First-principles data

Nb1 O2 [Fm-3m, No. 225] by DFT (r2SCAN) → density of electronic states g(E) within roughly 0.2 eV on either side of the Fermi level 1.194 states/eV per atom, mean magnitude of the group velocity on the Fermi surface 1.839 10⁵ m/s, relative energy vs. the C2/m polymorph 209.6 meV/atom
cubic CaVO3 by DFT (r2SCAN) → density of electronic states g(E) within roughly 0.2 eV on either side of the Fermi level 0.285 states/eV per atom, spin polarisation of the electronic states near the Fermi level 81.81 %